DFT results

When α-Li₃BO₃ is calculated with r²SCAN, the mean force-constant self-term for Li is 84 N/m, the mean force-constant self-term for B is 625 N/m and the mean force-constant self-term for O is 313 N/m.
When electrons in Sb₂Te₃ (space group P3̄m1) is calculated with HSE06 + spin-orbit coupling, the 300 K Seebeck coefficient when doped to 1e+18 carriers per cubic centimeter is -288 μV K⁻¹, the 300 K Seebeck coefficient when doped to 1e+19 carriers per cubic centimeter is -153 μV K⁻¹ and the 300 K Seebeck coefficient when doped to 1e+20 carriers per cubic centimeter is -58 μV K⁻¹.